Calculated properties

CaNi0.25Fe0.75Si2O6 [C2/c], randomly substituted solid solution by HSE06 -> computed electronic band gap 3.5 eV
BaLa2O4 [Fd-3m], interstitial O by r2SCAN with HSE06 band edges -> unpaired electron number in the q = +1 state 1, unpaired electron number in the q = 0 state 0.00, unpaired electron number in the q = -2 state 0.00
dicalcium hexaborate [P2_1/c], V_O defect, reduced coordinates (0.07, 0.2, 0.15), position 4e by r2SCAN with HSE06 band edges (remark: further charges may be stable) -> spectral width of the emission at room temperature (h⁺ capture, initial q = +1) 1.18 eV
zinc-blende CdTe [F-43m], Cd vacancy by HSE06 -> transition level ε(-2/0) measured from the VBM 0.54 eV, transition level ε(-2/0) measured down from the CBM 0.97 eV
ferroelectric orthorhombic hafnium(IV) oxide, Y_Hf-La_Hf complex by r²SCAN -> E_bind for La_Hf^{×} + Y_Hf^{×} → (La_Hf–Y_Hf)^{×} (isolated defects minus complex) 0.26 eV, E_bind for La_Hf′ + Y_Hf′ → (La_Hf–Y_Hf)′′ (isolated defects minus complex) -0.12 eV
Cu2CdGeTeS3 [Cm], Pm_Cd defect by HSE06 (remark: 4f levels left out) -> transition level ε(0/+1) measured from the VBM 1.19 eV, transition level ε(0/+1) measured down from the CBM 0.01 eV
Bi3O2S3 [I4/mmm], V_Bi^{×} defect, lattice site 4e, (x, y, z) = (0, 0, 0.21), at the Bi-rich chemical potential by r2SCAN+rVV10 -> ΔE_f 1.9 eV
SrCaO2 (21-34) surface [R-3m], SrCaO2-terminated, with SrCaO2 beneath by r²SCAN -> outward displacement of the outermost O atoms relative to the slab centre -0.13 Å, outward displacement of the outermost Sr atoms relative to the slab centre 0.06 Å, outward displacement of the outermost Ca atoms relative to the slab centre -0.20 Å
Ba3Zr2O7 [I4/mmm], O_i defect by r2SCAN with HSE06 band edges (remark: further charges may be stable) -> photoluminescence linewidth at room temperature for recombination of a conduction-band electron with the defect in charge state -1 0.71 eV
sinnerite (Cu6As4S9), Se_As defect, 1a site (0.87, 0.29, 0.37), most favorable growth conditions for the defect by r2SCAN with HSE06 band edges (remark: further charges may be stable) -> defect formation energy at mid-gap 1.18 eV
magnesium selenate [Pnma], V_Mg defect by HSE06 -> transition level ε(+2/+4) measured from the VBM 0.27 eV, transition level ε(+2/+4) measured down from the CBM 5.36 eV, transition level ε(+1/+2) measured from the VBM 0.54 eV, transition level ε(+1/+2) measured down from the CBM 5.09 eV
HP2-SiS2 [P21/c], interstitial Si by HSE06 -> transition level ε(-2/-1) measured from the VBM 3.22 eV, transition level ε(-2/-1) measured down from the CBM 0.64 eV
α-quartz SiO2 [P3221], C on O's site next to interstitial Na by PBE0 (remark: C_O–Na_i(+1) is lower with its parts further apart) -> transition level ε(0/+1) measured from the VBM 3.90 eV
FeSeS (101) surface [Pmn2_1], S-terminated, with Fe beneath, from the bulk band edges by HSE06 -> electron affinity 3.8 eV
Zn0.625Ni0.375O [P63mc], random alloy by r²SCAN (remark: The cell didn't keep the structure that is given, since it was strained by 4%, so its values are those of a distorted form) -> average magnitude of the local Ni spin moment (atomic spheres) 1.56 Bohr magnetons, average magnitude of the local O spin moment (atomic spheres) 0.05 Bohr magnetons
HfTaN (001) surface [P4/nmm], N-terminated, with Hf beneath by r²SCAN -> γ_surf 1.9 J/m²
dicalcium ruthenate (100) surface [Pbca], O-terminated, with O and Ca2Ru beneath by r²SCAN -> position of filled surface states above the valence band edge 0.13 eV, isotropic surface stress f (tensile positive) 0.7 N/m
Dy2ZnS4 [Pnma], Dy_i defect, growth conditions giving the lowest defect formation energy by r2SCAN with HSE06 band edges (remark: further charges may be stable) -> defect formation energy ΔH_D,q (q = +3, E_F = E_V) -4.45 eV, defect formation energy ΔH_D,q (q = +2, E_F = E_V) -2.33 eV, defect formation energy ΔH_D,q (q = +1, E_F = E_V) 0.23 eV
strontium tungsten oxide [P4/nbm], Nb_W defect by r2SCAN with HSE06 band edges -> photoluminescence linewidth at room temperature for recombination of a conduction-band electron with the defect in charge state 0 0.69 eV
Nb4CoSi [P4/mcc], V_Nb^{×} defect, niobium chemical potential at its upper limit by r²SCAN -> ΔE_f 3.5 eV
SnO2 [P42/mnm], As migration by the interstitial mechanism, rutile, charge +5 by r²SCAN -> [0 0 1] migration barrier 0.94 eV, upper bound for the barrier height of long-range 3-D migration 1.83 eV
BaSrO2 [R-3m], interstitial Sr by HSE06 (remark: further charges may be stable) -> transition level ε(+1/+2) measured from the VBM 3.97 eV, transition level ε(+1/+2) measured down from the CBM 0.03 eV, transition level ε(0/+1) measured from the VBM 4.00 eV, transition level ε(0/+1) measured down from the CBM 0.00 eV
cuprostibite (dicopper antimonide), V_Cu^{×} defect, 2c site (0.25, 0.25, 0.27), under Cu-rich conditions by r²SCAN -> formation energy of the unrelaxed defect 0.02 eV, change in total magnetization 0.0 Bohr magnetons
TiTaN2 [P4/mmm], (100) surface, ending in half a plane of TaN over TiN by r²SCAN -> outward displacement of the outermost Ta atoms relative to the slab centre -0.29 Å, outward displacement of the outermost N atoms relative to the slab centre -0.06 Å